First-principles data

- KMgMnCl6 [C2/c]: r2SCAN+U+rVV10 highest lattice vibrational frequency 376 cm-1, arithmetic mean of the phonon frequencies 171 cm-1, TD derived from the average phonon frequency 329 K, max. phononic bandgap width 9 cm-1, zero-point energy 31.9 meV/atom, specific heat at constant volume at 298 K 0.632 J g⁻¹ K⁻¹
- α-aluminum hydride: r²SCAN highest lattice vibrational frequency 2069 cm-1, arithmetic mean of the phonon frequencies 935 cm-1, TD derived from the average phonon frequency 1795 K, max. phononic bandgap width 488 cm-1, zero-point energy 174.0 meV/atom, specific heat at constant volume at 298 K 1.27 J g⁻¹ K⁻¹
- montroydite (mercuric oxide) [#62]: r2SCAN+rVV10 highest lattice vibrational frequency 664 cm-1, highest longitudinal-optic mode frequency at the Brillouin zone centre 664 cm-1, arithmetic mean of the phonon frequencies 235 cm-1, TD derived from the average phonon frequency 451 K, max. phononic bandgap width 58 cm-1, zero-point energy 43.8 meV/atom
- Sc5Sb3S [P63/mcm]: r²SCAN highest lattice vibrational frequency 378 cm-1, arithmetic mean of the phonon frequencies 172 cm-1, TD derived from the average phonon frequency 330 K, max. phononic bandgap width 0 cm-1, zero-point energy 32.0 meV/atom, specific heat at constant volume at 298 K 0.338 J g⁻¹ K⁻¹
- Gd4Hf3O12 [P-1]: r²SCAN highest lattice vibrational frequency 740 cm-1, arithmetic mean of the phonon frequencies 323 cm-1, TD derived from the average phonon frequency 621 K, max. phononic bandgap width 26 cm-1, zero-point energy 60.2 meV/atom, specific heat at constant volume at 298 K 0.278 J g⁻¹ K⁻¹
- CaCu3Sn4O12 [Im-3]: r²SCAN highest lattice vibrational frequency 713 cm-1, highest longitudinal-optic mode frequency at the Brillouin zone centre 708 cm-1, arithmetic mean of the phonon frequencies 350 cm-1, TD derived from the average phonon frequency 671 K, max. phononic bandgap width 30 cm-1, zero-point energy 65.1 meV/atom
- rhombohedral Ba3Ru2O9 [#167]: r²SCAN (remark: may be too low, without LO-TO splitting) highest lattice vibrational frequency 762 cm-1
- ilmenite-type lithium tantalate: r²SCAN highest lattice vibrational frequency 809 cm-1, highest longitudinal-optic mode frequency at the Brillouin zone centre 803 cm-1, arithmetic mean of the phonon frequencies 366 cm-1, TD derived from the average phonon frequency 703 K, max. phononic bandgap width 20 cm-1, zero-point energy 68.1 meV/atom; vs observed: LiTaO3 (R3c): Debye temperature = 504 K (single crystal, from elastic constants, tantalum-rich crystal, from measured elastic constants)
- RbAg3S2 [C2/m]: r²SCAN highest lattice vibrational frequency 275 cm-1, arithmetic mean of the phonon frequencies 116 cm-1, TD derived from the average phonon frequency 222 K, max. phononic bandgap width 37 cm-1, zero-point energy 21.5 meV/atom, specific heat at constant volume at 298 K 0.305 J g⁻¹ K⁻¹
- cubic Cu4Al [#198]: r²SCAN highest lattice vibrational frequency 375 cm-1, arithmetic mean of the phonon frequencies 187 cm-1, TD derived from the average phonon frequency 358 K, max. phononic bandgap width 73 cm-1, zero-point energy 34.7 meV/atom, specific heat at constant volume at 298 K 0.410 J g⁻¹ K⁻¹
- hexagonal Cs2NaBi [#194]: r2SCAN+rVV10 highest lattice vibrational frequency 141 cm-1, highest longitudinal-optic mode frequency at the Brillouin zone centre 141 cm-1, arithmetic mean of the phonon frequencies 68 cm-1, TD derived from the average phonon frequency 131 K, max. phononic bandgap width 30 cm-1, zero-point energy 12.7 meV/atom
- rhombohedral GdCuO3 [#167]: r²SCAN highest lattice vibrational frequency 628 cm-1, highest longitudinal-optic mode frequency at the Brillouin zone centre 625 cm-1, arithmetic mean of the phonon frequencies 314 cm-1, TD derived from the average phonon frequency 603 K, max. phononic bandgap width 14 cm-1, zero-point energy 58.4 meV/atom
- cubic molybdenum dioxide [#225]: r2SCAN+U highest lattice vibrational frequency 697 cm-1, highest longitudinal-optic mode frequency at the Brillouin zone centre 633 cm-1, arithmetic mean of the phonon frequencies 424 cm-1, TD derived from the average phonon frequency 814 K, max. phononic bandgap width 0 cm-1, zero-point energy 78.9 meV/atom
- BaCr2S4 [Pmmn]: r²SCAN highest lattice vibrational frequency 370 cm-1, arithmetic mean of the phonon frequencies 222 cm-1, TD derived from the average phonon frequency 426 K, max. phononic bandgap width 0 cm-1, zero-point energy 41.3 meV/atom, specific heat at constant volume at 298 K 0.424 J g⁻¹ K⁻¹
- tetragonal AgZn2BO4 [#121]: r²SCAN highest lattice vibrational frequency 972 cm-1, highest longitudinal-optic mode frequency at the Brillouin zone centre 972 cm-1, arithmetic mean of the phonon frequencies 403 cm-1, TD derived from the average phonon frequency 773 K, max. phononic bandgap width 152 cm-1, zero-point energy 74.9 meV/atom
- cubic TiRuRhAl [#216]: r²SCAN (remark: may be too low, without LO-TO splitting) highest lattice vibrational frequency 416 cm-1